Computed values

[DFT (r2SCAN)] VTiO4 (010) surface in Imm2, 7.5 Å slab: net spin moment = 0.2 μB per atom
[PET-OMat-S (machine-learned potential)] HfScP2 in I4_1/amd: single-crystal elastic constant C44 = 52.38 GPa, VRH Poisson's ratio = 0.239, polycrystalline longitudinal sound velocity = 5.814 km/s, polycrystalline shear wave velocity = 3.404 km/s, Θ_D (elastic) = 426.8 K
[DFT (PBEsol)] CsNaPH in P3m1: K_0 = 16 GPa
[DFT (PBEsol)] Mo3W2Ta4 in P-3m1: average volume per atom = 16 Å³ per atom